Calculated properties

amorphous TiO2 with 4.1 OH per nm², HfCl4 adsorbed on a full inhibitor layer of bis(dimethylamino)dimethylsilane (bound by SiMe2(NMe2)2 + H* → SiC4H12N* + C2H7N; 2.0 per nm²), 1.46 nm² cell, gas at 10 Pa | transition-state theory on r2SCAN+rVV10 (remark: not checked against measurements; one patch of a glass that a learned potential made; with estimated vibrations) | lg θ<sub>eq</sub> for molecular adsorption at 250 °C, with no reactions considered: -1.4
W (110), bare, methoxo(methyl)bis(methylcyclopentadienyl)hafnium adsorbed on a full inhibitor layer of ethanol (bound by EtOH → C2H5O* + ½ H2; 6.7 per nm²), 1.48 nm² surface unit cell, gas-phase pressure of 10 Pa | transition-state theory on r2SCAN+rVV10 (remark: not checked against measurements; with estimated vibrations) | lg θ<sub>eq</sub> for molecular adsorption at 250 °C, with no reactions considered: -8.9